We ran HISS on the F_O defect in melt-quenched amorphous InGaZnO4 (quench rate: 270 K/ps) (mean of the values at the individual sites) (remark: a learned potential made the glass; not checked against measurements; a lower hop is often missed; one hop doesn't show how mobile it is) and found that its lowest barrier to a single site-to-site hop of F, q = +1 is 1.39 eV.